crystal, space group, system, functional, remark, result
hexagonal Sc6CdIn, "P-6m2, no. 187", "zirconium replacing scandium (site 2 of 2), 1 out of 18", r2SCAN, -, substitution energy 0.23 eV
tetragonal Ba2TiSnO6, "P4/mmm, no. 123", -, PBEsol, -, theoretical energy band gap 1.82 eV
MnP-type palladium monosilicide, -, "(001) surface plane, 18.3 Å thick film", PBEsol, -, density of states within about 0.2 eV of the Fermi energy 0.337 states/eV per atom
WGeSi, I4mm, "Sb substituting for Ge, 1 in 9", r2SCAN, -, lattice constant a 3.286 Å; unit-cell edge length c 8.064 Å; average distance from the dopant site to its 10 nearest neighbors 2.737 Å; relative change in volume per atom 2.016 %
hexagonal La7Ni3, "P63mc, no. 186", -, r2SCAN, -, density of states within about 0.4 eV of the Fermi energy 1.023 states/eV per atom
tetragonal IrCoSi4, "P4/mmm, no. 123", "(101) surface plane, 12.8 Å thick film", PBE, -, surface energy γ 1.09 J m⁻²
tetragonal NdCo2Ge2, "I4/mmm, no. 139", -, PET-OMat-S (machine-learned potential), not the ground state, formation energy per atom -0.59 eV per atom
trigonal Ga4PAsSb2, "P3m1, no. 156", "neutral gallium on the phosphorus site, calculated in a cell of 32 atoms", PBEsol, -, mean outward relaxation of the nearest neighbours around the defect 0.002 Å; maximum displacement of a host atom from its unrelaxed position 0.065 Å